DFT results

orthorhombic ordered Ga0.75Al0.25P0.25As0.75 (space group Pmm2) was studied in r2SCAN meta-GGA, where its a equals 3.972 Å, its lattice constant b equals 7.944 Å, its lattice parameter c equals 5.615 Å, its crystal density equals 4.610 g/cm^3 and its ⟨d_NN⟩ equals 2.412 Å.
orthorhombic BaMg2O3 (space group Immm) was studied in r2SCAN meta-GGA, where its a equals 3.592 Å, its lattice constant b equals 4.175 Å, its lattice parameter c equals 10.58 Å, its crystal density equals 4.896 g/cm^3, its ⟨d_NN⟩ equals 2.152 Å and its shortest Mg–X distance (X in the first shell) equals 2.022 Å.